Simulation summary

Calculations on the gas-phase dissociative ionization e⁻ + Co(MeCp)(CO) → Co(CO) + MeCp⁺ + 2 e⁻ with PBE0-D3(BJ)//ωB97X-D3(BJ) (remark: not checked against measurements; a ground state's spin is unsure) yield a minimum energy thermochemically required for the reaction at 0 K of 11.67 eV.
With PBE0-D3(BJ)//ωB97X-D3(BJ), we obtain for the dissociative (e,2e) reaction of gas-phase Si(GeH₃)Cl₃ leading to neutral Si(GeH₃)Cl₂ and the Cl⁺ ion (remark: not checked against measurements) a minimum energy thermochemically required for the reaction at 0 K of 17.46 eV.
Calculations on the gas-phase ion-pair formation e⁻ + WCl5(OiPr) → WCl4(OiPr)⁺ + Cl⁻ + e⁻ with B2GP-PLYP-D3(BJ)//ωB97X-D3(BJ) (remark: not checked against measurements) yield a minimum energy thermochemically required for the reaction at 0 K of 6.61 eV.
Calculations on electron attachment to an isolated Sb(SiH₃)₃ molecule with dissociation into neutral Sb(SiH₃)₂ and the SiH₃⁻ anion with ωB97M-V//ωB97X-D3(BJ) (remark: not checked against measurements) yield a minimum energy thermochemically required for the reaction at 0 K of 1.11 eV.